First-principles data

crystal & space group & case & method & remark & result \\
\hline
hexagonal ordered W$_{0.5}$Mo$_{0.5}$Se$_{2}$ & P$\bar{6}$m2 & - & r2SCAN+rVV10 & - & shear modulus μ 36 GPa; elastic modulus 88 GPa \\
orthorhombic Be$_{4}$PoSe$_{3}$ & Pmm2 & - & r2SCAN+rVV10 & - & calculated density 5.30 g/cm^3; decomposition energy (negative if stable) 51 meV per atom; cohesive energy (E$_{coh}$) 3.95 eV/atom \\
tetragonal titanium palladium telluride (Ti$_{3}$Pd$_{2}$Te) & I4/mmm & - & DFT-r2SCAN & the magnetic order is undecided & magnetic moment per atom 0.23 μB per atom \\
monoclinic sodium zinc nickel oxide (Na$_{2}$ZnNiO$_{4}$) & P2/c & - & DFT-r2SCAN & - & formation energy -1.46 eV/atom \\
CaLaMgFeO6 & Pc & - & r2SCAN+rVV10 & - & magnetic moment per atom 0.00 μB per atom \\
cubic thorium mercury telluride (Th$_{2}$HgTe) & Fm$\bar{3}$m & (321) facet & r2SCAN+rVV10 & - & WF 3.45 eV \\
monoclinic (NH$_{4}$)$_{2}$Mo$_{7}$S$_{14}$·2NH$_{3}$ (010) surface & Pm & - & r2SCAN+rVV10 & - & surface energy 0.31 J/m2 \\
rhombohedral lutetium iridium oxide (Lu$_{15}$IrO$_{24}$) & R$\bar{3}$ & - & DFT-r2SCAN & - & calculated density 9.58 g/cm^3; decomposition energy (negative if stable) 32 meV per atom; cohesive energy (E$_{coh}$) 7.09 eV/atom \\
LiInHf2S6 & I41/amd & - & r2SCAN+rVV10 & - & magnetic moment per atom 0.00 μB per atom \\
hexagonal Ba$_{6}$Mg$_{2}$Bi intermetallic & P$\bar{6}$2m & - & r2SCAN+rVV10 & the magnetic order is undecided & maximum on-site magnetic moment 0.12 Bohr magnetons; saturation magnetization 0.00 T; magnitude of the spin polarisation P at the Fermi energy 0.00 %; min(E$_{non}$-FM) − E$_{FM}$ -3 meV per magnetic atom \\
cubic HfRe intermetallic & Pm$\bar{3}$m & (210) facet & DFT-PBEsol & - & surface energy 3.04 J/m2 \\
TiNbFe2CoSi & Cmc21 & - & DFT-r2SCAN & - & bulk modulus 182 GPa \\